First-principles data

| formula | symmetry | system | method | remark | result |
|---|---|---|---|---|---|
| IrO2 | P42/mnm | Au migration by the vacancy mechanism, on Ir's site, paired with a vacancy of Ir | r2SCAN | a structure wasn't relaxed in its final electronic state | Bader charge of Au in the lowest-energy configuration 1.55 e; magnetic moment of the gold atom in the minimum-energy configuration 0 μB; relaxation volume in the lowest-energy state -0.7 Å^3; d_min(Au-O) in the lowest-energy configuration 2.01 angstrom |
| defect complex of an oxygen vacancy and an added hydrogen atom near the a-Hf0.5Zr0.5O2/a-SiO2 heterointerface | - | depth in a-Hf0.5Zr0.5O2 = 1.2 Å, relative to interface 1 | HSE06 | one site in one model; a metastable level; the passivant doesn't stay bonded at the defect; includes a wider rearrangement of the stack; this method missed its lab check | thermodynamic charge-state transition energy (+3/+2) measured from the valence band top of amorphous Hf0.5Zr0.5O2 4.64 eV |
| the reaction AlH(CH3)2* → AlH(CH3)* + CH3* on Al-terminated RuAl(100) precovered with 2.5 (EtCp) per nm² | - | 1.61 nm² cell | harmonic transition-state theory on r²SCAN+rVV10//rev-vdW-DF2 | the same calculation in rev-vdW-DF2 missed its lab check on clean surfaces' barriers; the layer rearranges into a higher form than its reference, and a lower one may exist; the barrier may be too high, as the path starts above the reactants' lowest state; the search may have missed a lower arrangement of the layer; the barrier may be too low, as DFT didn't follow the whole path | log10(k1/s⁻¹), forward step, T = 200 °C -8.9; log10(k1/s⁻¹), forward step, T = 300 °C -5.1; log10(k1/s⁻¹), forward step, T = 400 °C -2.4; lg(k_rev/s⁻¹) at 300 °C, site-normalised, unit coverages 0.5 |
| hexagonal Zr | P6_3/mmc, No. 194 | Li in solid solution | RPBE on r²SCAN geometries | the same calculation in r2SCAN missed its lab check | equilibrium Ea for interstitial diffusion, from the ground-state site 1.83 eV |
| rutile SnO2 | P42/mnm | Sc on Sn's site, charge 0, spin 1/2, about Cs symmetry, nucleus: Sn with 6 O at 2.06 to 2.08 Å, 4.8 Å from the atom with the most spin, mean of 2 alike | PBEsol on HSE06 geometries | - | Voronoi spin population of the atom -0.001 electrons |
| non-crystalline In–Ga–Zn oxide with [In]:[Ga]:[Zn] = 1:1:4 | - | O atom (bonded to 1 Ga and 2 Zn; 3.10 Å from the defect) at an O vacancy (charge 0; the missing O was bonded to 1 In, 1 Ga and 2 Zn; nearest metals Ga at 1.6 Å, Zn at 1.7 Å, In at 2.1 Å, Zn at 2.6 Å and Ga at 3.3 Å) | r2SCAN | not checked against measurements; a learned potential made the glass; with the core hole its sign may differ | O 1s binding energy shift without final-state effects, relative to the O average in the defect-free film -0.10 eV; initial-state ΔBE(O 1s) vs. the same atom without the defect -0.16 eV |
| reaction HfCpCl* → HfCl* + (Cp)* on Si-terminated HfSi(210) (axes b < c < a) | - | - | rev-vdW-DF2 | a much lower path may exist | Hf-C bond length in the transition state (breaking bond) 3.25 angstrom; modulus of the imaginary harmonic frequency of the transition structure on a rigid slab 71 1/cm; net charge on the adsorbate at the saddle point (Bader partitioning) -0.06 e; zero-point energy correction to the forward activation energy -0.05 eV |
| hafnon (HfSiO4) | - | W on the Si site, under the most favourable growth conditions for the dopant, Δμ_W = -0.04 eV and Δμ_Si = -3.03 eV relative to the elemental phases | r²SCAN with HSE06 band edges | not checked against measurements | defect formation energy with EF halfway between the VBM and CBM 2.56 eV |
| aqueous oxidation of the Si-H bond of Si(OSiH3)2(SiH3)-H (a cluster model of silicon's native oxide) by ClO⁻ | - | microsolvated by 3 additional H2O, c(etchant) = 1 mol/L, oxidation in multiple steps | LC-ωPBE-D3(BJ)/SMD//B3LYP-D4 | this method missed its lab check; only the oxidant's O transfer was searched, and its Cl transfer may be much faster | effective activation Gibbs energy at 25 °C (maximum rise above the lowest preceding minimum, reactants included) 86.8 kJ/mol; log10 of the Eyring rate constant per bond (s⁻¹) at 25 °C and 1 M etchant -2.4 |
| bare β-Si3N4(0001) | - | surface Si atom (bonded to 3 N, and to N of the adsorbate; 0.3 Å below the adsorbate-free surface's top heavy atom) beside intact adsorbed N2H4, coverage 0.67 per nm² | HSE06 ΔSCF on r²SCAN+rVV10 geometries | its lab check passed, but had no case like this; the surface is metastable, as it has a lower form | Si 2p3/2 BE (vs. E_vac of the adsorbate-free surface, one-point calibration to experiment) 106.86 eV; ΔBE(Si 2p3/2) vs. the substrate peak 0.05 eV |
| amorphous ternary oxide containing indium and gallium in a mole ratio of 1 to 2 | - | Ga atom (bonded to 5 O; 2.34 Å from the defect) at interstitial H (charge -1; as a hydroxyl; nearest metals Ga at 2.3 Å, In at 2.5 Å, In at 2.5 Å, In at 2.8 Å and Ga at 3.1 Å) | r2SCAN | such values missed their lab check; a learned potential made the glass; metals trap two of the electrons, and in HSE06 such forms are almost never as stable as charge +1; includes a lasting rearrangement of the glass | ⁷¹Ga NMR quadrupolar coupling parameter C_Q 18.6 MHz; EFG tensor asymmetry 0.47 |
| cubic CdTe | - | complex formed by an interstitial H atom and a Te-site vacancy, charge +1, atom: Cd with 3 Te at 2.76 Å, 3.5 Å from the defect | PBEsol ΔSCF on r²SCAN geometries | such values missed their lab check, which had only other elements | EB(Cd 3d) − EB(Cd 3d, perfect crystal) 0.67 eV |
| the reaction Ru(CO)4* → Ru(CO)3* + CO* on Ru/Si-terminated CsCl-type RuSi(110) precovered with 10.3 H per nm² | - | 0.97 nm² cell | r²SCAN+rVV10//rev-vdW-DF2 | the same calculation in rev-vdW-DF2 missed its lab check on clean surfaces' barriers; the layer rearranges into a higher form than its reference, and a lower one may exist; only an estimate, as no saddle converged; the clean surface's value is doubtful | coverage-induced shift of the transition-state energy from its clean-surface value, both relative to the gas phase 0.02 eV |
| a single Cr adatom on bare β-Mo2N(001) | - | - | RPBE | the same calculation in r2SCAN+rVV10 missed its lab check on barriers | lowest hopping diffusion barrier 0.474 eV |
| TS for the homogeneous vapor-phase exchange of ligands that converts Sn(CH3)4 and BH3 into SnH(CH3)3 and BH2CH3 | - | on the singlet potential energy surface | ωB97X-D3(BJ) | - | imag. freq. (abs. value) 292 1/cm; length of the extra tin-boron bond connecting the two reaction partners 2.72 angstrom; order of the additional tin-boron bond between the two reacting species from Mayer analysis 0.15; sum of Hirshfeld charges on the atoms of the first reactant 0.25 e |
| non-crystalline In–Ga–Zn oxide with [In]:[Ga]:[Zn] = 10:1:1 | - | Zn atom (neighbours O at 1.91, 2.02, 2.06, 2.17 and 2.30 Å; nearest metal In at 3.16 Å), defect-free quenched configuration #5 | r2SCAN | not checked against measurements; a learned potential made the glass | Zn 1s binding energy shift without final-state effects, relative to the Zn average in the defect-free film -0.26 eV |